At the r²SCAN on r²SCAN+rVV10 geometries level, one H2 molecule in GeSe₂ in non-crystalline form (at one cell's lowest site, centred 3.15 Å from the nearest atom of the undisturbed glass, closest contact H to Se 3.05 Å) (remark: not checked against measurements; a learned potential made the glass) shows an E_sol (vs. free gas, < 0 if bound) of -0.02 eV.

At the DFT (PBEsol) level, an Nb_3 cluster adsorbed on the α-cristobalite SiO₂(101) surface at a coverage of 4.9 single silanols/nm² (unreacted with the surface) (remark: the same calculation in r2SCAN+rVV10 missed its lab check; may include a change of the surface itself; rests on an intact structure that is metastable against reacting with the surface) shows an energy of the non-flat (heaped or upright) geometry referenced to the flat-lying geometry of 0.79 eV.

At the rev-vdW-DF2//r²SCAN+rVV10 level, the reaction PH3(g) → PH2* + H* (dissociative adsorption; PH2 goes to the Ga atom and H to the Sb atom) at two bonded surface atoms (bare Ga and bare Sb) on clean GaAs(110) (1.35 nm² cell) (remark: r2SCAN+rVV10 missed its lab check on barriers) shows an activation energy from the adsorbed state of 1.35 eV, a saddle-point energy relative to the separated reactants of 0.71 eV and a reverse barrier of 0.54 eV.

At the r²SCAN molecular dynamics level, the recoil ejection of Br from the surface of (111) surface of aluminum, initially bare, with 1.2 bromine atoms added per square nanometer (kick along the outward normal to the Br atom, which has 1 Br-Al bond to the surface and is outermost, 0.83 nm² cell at 0 K, one trajectory after a recoil of 3.66 eV, the departing fragment being the kicked atoms with any ligands that hung on them, less any that have broken away) shows an inward force on the departing fragment at 17.5 fs of 1.62 eV/Å, an inward force on the departing fragment at 38.52 fs of 1.60 eV/Å, an inward force on the departing fragment at 61.86 fs of 1.68 eV/Å, an inward force on the departing fragment at 94.65 fs of 2.02 eV/Å, an inward force on the departing fragment at 147.63 fs of -2.68 eV/Å and an inward force on the departing fragment at 178.79 fs of 1.88 eV/Å.

According to HSE06 on r²SCAN geometries, AlAs (F-43m) with Si on 3.12% of the As sites (6.8×10²⁰ cm⁻³) (periodic array of neutral dopants, at the undoped r2SCAN lattice, no spin-orbit coupling) (remark: not checked against measurements) has a doping-induced shift of the lowest VBM-derived level of -0.436 eV, a spectral weight (SW) of the lowest of the levels split from the top of the valence band of 14 %, an energy of the second-lowest VBM-derived level in the doped crystal relative to the undoped VBM of 0.179 eV and a spectral weight of the second-lowest VBM-derived level of 86 %.

According to HSE06 ΔSCF on r²SCAN geometries, an O atom (neighbours Ga at 1.83 Å (which has 4 O), Ga at 1.88 Å (4 O), Ga at 1.90 Å (4 O); 3.37 Å from the defect) at an O vacancy holding one H (charge -1; as H on metal; the missing O was bonded to 3 Ga; nearest metals Ga at 1.9 Å, Ga at 2.0 Å, Ga at 2.2 Å, Ga at 3.0 Å and Ga at 3.2 Å) in amorphous Ga2O3 (remark: not checked against measurements; a learned potential made the glass; metals trap two of the electrons; without the cell's charged background, about 0.2 eV higher per unit of positive charge) has an O 1s XPS binding energy shift vs. the mean over O atoms in the defect-free film of 0.40 eV.

According to r2SCAN meta-GGA, an Al atom occupying a Si lattice site complexed with a N atom occupying an O lattice site in ZrSiO₄ (zirconium silicate) (space group I4₁/amd, tetragonal) (charge +3, C1 symmetry, atom: the defect's N, with 1 O as neighbours) has a largest wavenumber from the one-atom partial Hessian (rest of the lattice frozen) of 1338 1/cm, a ν̃_E (intermediate-stiffness axis, all other atoms fixed) of 260 1/cm and a lowest vibrational wavenumber from the single-atom partial Hessian (all other atoms frozen) of 205 1/cm.

At the binary-encounter-Bethe (BEB) theory on G0W0 levels//ωB97X-D3(BJ) level, gaseous SiCl2(OMe) (name: dichloro(methoxo)silicon) (remark: not checked against measurements) shows a rate coefficient for ionization by electron impact (Maxwell–Boltzmann distribution, k_BT_e = 2 eV) of 2.9e-16 m³/s, a rate coefficient for ionization by electron impact (Maxwell–Boltzmann distribution, k_BT_e = 3 eV) of 2.6e-15 m³/s, a rate coefficient for ionization by electron impact (Maxwell–Boltzmann distribution, k_BT_e = 5 eV) of 1.8e-14 m³/s and a rate coefficient for ionization by electron impact (Maxwell–Boltzmann distribution, k_BT_e = 10 eV) of 9.6e-14 m³/s.